Calculated properties

compound & space group & system & functional & remark & result \\
\hline
initially clean Cu(111) after adsorption of 4.6 Br atoms per nm² & - & 0.66 nm² surface cell & r2SCAN+rVV10 & from a provisional projection & mean ICOHP of the intact back bonds to Cu before the modification (surface Cu bonded to 1 Br of the added atoms) -0.86 eV; mean ICOHP of the intact back bonds to Cu after the modification (surface Cu bonded to 1 Br of the added atoms) -0.82 eV \\
alpha-quartz silica & P3_221 & silicon–oxygen divacancy (VSi–VO), defect charge of 0 & r2SCAN & such values missed their lab check; the pair came apart as it relaxed; the frozen core may make Si's shifts 10 to 20% too large & initial-state Si 2p binding-energy shift from the perfect crystal (one atom 5.7 Å from the defect's centre) 0.47 eV \\
vacant O site near the boundary between non-crystalline SiO2 and non-crystalline InGaZnO4 (model 2) & - & 5.4 Å into the amorphous SiO2 from interface 1, total charge 0, reaction: Si-Si + H2S → Si-SH + H-Si & r2SCAN+rVV10 + transition-state theory with a kT/h prefactor & one path at one site in one model; an end point may not be fully relaxed; more than one step, with one saddle converged; not checked against measurements & log10 of the zero-point-corrected reverse rate per second (at 125 °C) -6.6; log10 of the zero-point-corrected reverse rate per second (at 400 °C) 1.6 \\
low-density amorphous InGaZnO4 (4.75 g/cm³) & - & Ga atom (bonded to 4 O at 1.83 to 1.87 Å), defect-free, melt-quenched sample 7 & r2SCAN & such values missed their lab check; a learned potential made the glass & quadrupole coupling C_Q of ⁷¹Ga 12.4 MHz; field-gradient asymmetry η 0.53 \\
acac(ads) + H2O(ads) → Hacac(ads) + OH(ads) on Co(0001) & - & Hacac: acetylacetone (enol), acac: acetylacetonate & RPBE//rev-vdW-DF2 & - & activation barrier from the separately adsorbed reactants 0.52 eV \\
diamond cubic silicon & - & sulfur–vacancy pair (VSi–SSi), total magnetization (μB): 1 for q = +1, 0 for q = 0 & DD-r2SCAN & the spin is unsure & transition level above valence band (+1/0) 0.60 eV; transition level below conduction band (+1/0) 0.55 eV \\
monoclinic hafnia & - & silver replacing hafnium (AgHf), total magnetization (μB): 0 for q = -1, 1 for q = -2 & HSE06 & the host also self-traps holes; such values missed their lab check & emission width at 0 K (hole capture at charge -2) 0.48 eV \\
Si(001)/SiO2/Hf0.5Zr0.5O2 stack on the silicon substrate & - & interface 1, the upper (001) face of Si against SiO2 & r2SCAN & one small model of the interface; the same calculation in HSE06 missed its lab check & valence band offset (VBM of Si less that of amorphous SiO2) 3.37 eV; conduction band offset (CBM of amorphous SiO2 less that of Si) 2.23 eV \\
acid-mediated hydrolysis of the silicon–chlorine bond by aqueous H3O⁺ on a halogen-etched silicon surface modeled as a SiH2(SiH3)–Cl cluster & - & 3 extra explicit H2O, [etchant] = 1 M, associative pathway & LC-ωPBE-D3(BJ)/SMD//B3LYP-D4 & this method missed its lab check; probably too high, as the hydronium must stay beside the bond & Gibbs energy of the reactant complex relative to the separated reactants (25 °C) 35.7 kJ/mol; Gibbs energy of the intermediate relative to the separated reactants (adduct, 25 °C) 54.6 kJ/mol; Gibbs energy of the second transition state relative to the separated reactants (Si-Cl breaks and H transfer, 25 °C) 68.7 kJ/mol; Gibbs energy of the product complex relative to the separated reactants (25 °C) 59.9 kJ/mol \\
W (tungsten) & Im-3m & vacancy-trapped bromine & r2SCAN+rVV10 on rescaled r2SCAN geometries & not checked against measurements; the small cell strains the interstitial, raising its energy & log10 of the vacancies per host atom needed to trap half of the Br (100 °C) -140.4; log10 of the vacancies per host atom needed to trap half of the Br (400 °C) -78.1; log10 of the vacancies per host atom needed to trap half of the Br (800 °C) -49.2 \\
O*-assisted conversion of Mo(acac)2* to Mo(CH3C(O)CHC(CH2)O)(acac)* + OH* on Mo(321) & - & acac: acetylacetonate & harmonic transition-state theory on RPBE//rev-vdW-DF2 & - & log10 of the forward rate constant in s⁻¹ (200 °C, per site at unit coverages) 3.5; log10 of the forward rate constant in s⁻¹ (300 °C, per site at unit coverages) 5.1; log10 of the forward rate constant in s⁻¹ (400 °C, per site at unit coverages) 6.2; log10 of the backward rate constant in s⁻¹ (300 °C, per site at unit coverages) 3.7 \\
the reaction Si(CH3)(OH)* → CH3* + SiOH* on Ru(0001) & - & - & RPBE//rev-vdW-DF2 & not checked against measurements & reaction energy (each species adsorbed separately) -0.11 eV \\